r²SCAN predicts that cubic SiC (3C, F-43m) doped with 7.6×10²⁰ cm⁻³ Ga (1.56% of the C sites) (periodically doped with neutral impurities, r2SCAN cell parameters from before doping, excluding SOC) (remark: not checked against measurements) has a dopant-induced shift ΔE of the lowest-lying sublevel of the majority-spin valence-band edge of -0.122 eV, a majority-spin VB edge spectral weight in the lowest split component of 83 %, a doping-induced shift of the second-lowest level of the split valence band edge (majority spin) of 1.021 eV and a majority-spin spectral weight of the second-lowest level of the split valence band edge of 14 %. HSE06 on r²SCAN geometries predicts that Ge-substituted GaAs (F-43m, 3.7% Ge occupancy on the As site, 8.1×10²⁰ cm⁻³) (periodically doped with neutral impurities, r2SCAN cell parameters from before doping, excluding SOC) (remark: not checked against measurements) has a shift of the lowest VBM sublevel (doped − undoped) of -0.556 eV, a share of the valence-band-edge spectral weight in the lowest split level of 10 %, a ΔE on doping of the 2nd-lowest split VBM level of 0.196 eV and a spectral weight carried by the second-lowest component of the split valence band maximum of 90 %. r²SCAN gives β-Ga2O3 (C2/m) with S on 5.56% of the O sites (3.2×10²¹ cm⁻³) (periodic array of neutral dopants, site beside 3 Ga (1 of them tetrahedral), at the undoped r2SCAN lattice, no spin-orbit coupling) (remark: not checked against measurements; the valence band edge is ill-defined) a shift of the lowest VBM sublevel (doped − undoped) of -0.252 eV, a share of the valence-band-edge spectral weight in the lowest split level of 40 %, a ΔE on doping of the 2nd-lowest split VBM level of -0.177 eV, a spectral weight carried by the second-lowest component of the split valence band maximum of 9 %, a shift on doping of the third-lowest level into which the valence band edge splits of 0.650 eV and a spectral weight of the third-lowest level into which the valence band edge splits of 37 %. LAK on r²SCAN geometries predicts that In2O3 (cubic, Ia-3) with a substitutional Si content of 9.5×10²⁰/cm³ (3.12% of In lattice sites) (ordered array of neutral impurities, 6 nearest-neighbor O, pure host's r2SCAN lattice, local symmetry -3, spin-orbit coupling neglected) (remark: not checked against measurements; another form is close in energy, and other methods may prefer it) has a shift of the lowest VBM sublevel (doped − undoped) of -0.268 eV, a share of the valence-band-edge spectral weight in the lowest split level of 8 %, a ΔE on doping of the 2nd-lowest split VBM level of 0.035 eV and a spectral weight carried by the second-lowest component of the split valence band maximum of 81 %. LAK on r²SCAN geometries gives C2/m β-Ga2O3 with 4.17% La-for-Ga substitution (1.6×10²¹ dopants per cm³) (ordered array of neutral impurities, 6 nearest-neighbor O, pure host's r2SCAN lattice, local symmetry C_s, spin-orbit coupling neglected) (remark: not checked against measurements) a shift of the lowest VBM sublevel (doped − undoped) of -0.061 eV, a share of the valence-band-edge spectral weight in the lowest split level of 7 %, a ΔE on doping of the 2nd-lowest split VBM level of 0.002 eV and a spectral weight carried by the second-lowest component of the split valence band maximum of 73 %. HSE06 on r²SCAN geometries gives 4H-SiC (P63mc) with a substitutional Ga concentration of 1.3×10²¹/cm³ (2.78% of Si lattice sites) (uncharged dopants in a regular array, each on a hexagonal site next to 4 carbon atoms, r2SCAN lattice as before doping, 3m symmetry at the dopant, SOC ignored) (remark: not checked against measurements; another form is close in energy, and other methods may prefer it) a shift of the lowest VBM sublevel (doped − undoped) of -0.360 eV, a share of the valence-band-edge spectral weight in the lowest split level of 19 %, a ΔE on doping of the 2nd-lowest split VBM level of 0.239 eV and a spectral weight carried by the second-lowest component of the split valence band maximum of 79 %. LAK on r²SCAN geometries predicts that SnO2 (P42/mnm) with Si on 6.25% of the Sn sites (1.7×10²¹ cm⁻³) (periodic array of neutral dopants, at the undoped r2SCAN lattice, no spin-orbit coupling) (remark: not checked against measurements) has a shift of the lowest VBM sublevel (doped − undoped) of -0.331 eV, a share of the valence-band-edge spectral weight in the lowest split level of 9 %, a ΔE on doping of the 2nd-lowest split VBM level of 0.201 eV and a spectral weight carried by the second-lowest component of the split valence band maximum of 87 %. TASK on r²SCAN geometries predicts that 4H-SiC (P63mc) with a substitutional Bi concentration of 1.3×10²¹/cm³ (2.78% of C lattice sites) (uncharged dopants in a regular array, each on a hexagonal site next to 4 silicon atoms, r2SCAN lattice as before doping, 3m symmetry at the dopant, SOC ignored) (remark: not checked against measurements; another form is close in energy, and other methods may prefer it; the valence band edge is ill-defined) has a dopant-induced shift ΔE of the lowest-lying sublevel of the majority-spin valence-band edge of -0.256 eV, a majority-spin VB edge spectral weight in the lowest split component of 69 %, a doping-induced shift of the second-lowest level of the split valence band edge (majority spin) of 0.993 eV and a majority-spin spectral weight of the second-lowest level of the split valence band edge of 25 %. r²SCAN gives heavily indium-doped 3C-SiC (F-43m, doping concentration 1.5×10²¹ cm⁻³, 3.12% C-site substitution) (periodically doped with neutral impurities, r2SCAN cell parameters from before doping, excluding SOC) (remark: not checked against measurements) a dopant-induced shift ΔE of the lowest-lying sublevel of the majority-spin valence-band edge of -0.291 eV, a majority-spin VB edge spectral weight in the lowest split component of 79 %, a doping-induced shift of the second-lowest level of the split valence band edge (majority spin) of 1.550 eV and a majority-spin spectral weight of the second-lowest level of the split valence band edge of 16 %. LAK on r²SCAN geometries gives hexagonal ZnO (P63mc) with Hf substituting for 6.25% of the Zn atoms (2.6×10²¹ cm⁻³) (periodically doped with neutral impurities, r2SCAN cell parameters from before doping, excluding SOC) (remark: not checked against measurements) a shift of the lowest VBM sublevel (doped − undoped) of -0.629 eV, a share of the valence-band-edge spectral weight in the lowest split level of 10 %, a ΔE on doping of the 2nd-lowest split VBM level of 0.045 eV and a spectral weight carried by the second-lowest component of the split valence band maximum of 67 %. LAK on r²SCAN geometries predicts that InGaZnO4 (space group R3m) doped with 3.1×10²¹ cm⁻³ Y on 25% of the Zn sites (ordered uncharged dopants in a crystal with separate gallium and zinc layers, r2SCAN-optimized lattice of the undoped material, spin-orbit effects ignored) (remark: not checked against measurements; the valence band edge is ill-defined) has a shift of the lowest VBM sublevel (doped − undoped) of -0.926 eV, a share of the valence-band-edge spectral weight in the lowest split level of 22 %, a ΔE on doping of the 2nd-lowest split VBM level of -0.496 eV and a spectral weight carried by the second-lowest component of the split valence band maximum of 46 %. TASK on r²SCAN+rVV10 geometries gives arsenic-doped 2H-MoSe2 (P63/mmc) at a doping concentration of 2.0×10²¹ cm⁻³ (6.25% of Se sites) (layered bulk, neutral dopants in a periodic supercell, undoped r2SCAN+rVV10 lattice parameters, without SOC) (remark: not checked against measurements) a shift of the lowest VBM sublevel (doped − undoped) of -0.530 eV, a share of the valence-band-edge spectral weight in the lowest split level of 17 %, a ΔE on doping of the 2nd-lowest split VBM level of 0.292 eV and a spectral weight carried by the second-lowest component of the split valence band maximum of 80 %.